Simulation summary

[HSE06] monoclinic MgCa4SrO6 (C2/m): volume = 14 Å³ per atom
[r2SCAN+SOC] tetragonal Ga2CuPdBa (P4/nmm): volume = 21 Å³ per atom
[PBEsol] Ni7AgAu4In4 (P-43m): volume = 15 Å³ per atom
[r²SCAN] Tl2CdSe2 (Pbam): volume = 31 Å³ per atom